First-principles data

HSE06 gives Ir on Si's site in 3C-SiC (F-43m) (3C polytype, charge 0, spin 1/2, about Cs symmetry, nucleus: C with 3 Si at 1.87 to 1.91 Å and 1 Ir at 1.99 Å, 1.99 Å from the atom with the most spin, mean of 2 alike) (remark: probably depends on the cell's size) a ¹³C hyperfine A-tensor eigenvalue closest to zero of -5.42 MHz, a ¹³C hyperfine principal value A2 (intermediate in magnitude) of -5.62 MHz, a principal ¹³C hyperfine coupling constant of largest magnitude of 9.79 MHz and a part of the ¹³C hyperfine constant a_iso due to core-electron spin polarization of -4.39 MHz.

HSE06 predicts that Au on C's site in C (Fd-3m) (charge -1, spin 1, about C3v symmetry, nucleus: C with 3 C at 1.48 to 1.49 Å and 1 Au at 1.89 Å, 1.89 Å from the atom with the most spin) has a ¹³C hyperfine A-tensor eigenvalue closest to zero of -3.36 MHz, a ¹³C hyperfine principal value A2 (intermediate in magnitude) of -3.36 MHz, a principal ¹³C hyperfine coupling constant of largest magnitude of -7.08 MHz and a part of the ¹³C hyperfine constant a_iso due to core-electron spin polarization of 0.45 MHz.